DFT results

Formula	Case	Method	Remark	Result
bilayer of WSSe (S-W-Se from the bottom) on MoSSe (Se-Mo-S from the bottom) in AbA CbC stacking	stacking sequence read from the bottom up, capital letters denote anions, lattice-matched by strain	optB86b-vdW	not checked against measurements; sensitive to the choice of valence shells	relative energy with respect to AbA BaB stacking 9.94 meV per unit cell; interlayer gap Δz between the interfacial atomic planes 3.056 Å
freestanding (100)-oriented monoclinic HfO₂ (P21/c) thin film with a thickness of 6 cation layers	exchange of one O for 2 F on both faces, 2 per face per 27 Å² cell	r²SCAN+rVV10	the same calculation in HSE06 missed its lab check; the k-mesh can miss a band edge	ionization energy from the bulk VBM averaged over both surfaces 7.55 eV